First-principles data

Task: estimate the HSE result for ScPt₂In (Cmcm).
Answer: cell volume per atom 17.4 Å³/atom

Q: What does PET-OMat-S (machine-learned potential) give for Nb₂MoZn (P4/mmm) (under uniaxial strain of -2.25% in the [110] direction)?
A: The cell volume per atom is 16.6 Å³/atom.